DFT-PBEsol gives Rh/Rh(111), single adatom at a B-type step with alternating Rh and In edge atoms (remark: the adatom is metastable, as it's lower once it enters or rearranges the surface; the added element's arrangement is assumed) a d(Rh)_min at the bottom of the step of 2.50 Å, a Bader charge at the step's foot of -0.10 e and a magnitude of the Hirshfeld spin moment at the step's foot of 0.00 μ_B.